First-principles data

| Formula | Symmetry | Theory | Remark | Computed band gap [eV] |
|---|---|---|---|---|
| Sr2MnTaO6 | C2/m | hybrid DFT (HSE06) | - | 2.6 |
| Tb3Sm5N8 | #166 | hybrid DFT (HSE06) | 4f levels left out | 0.7 |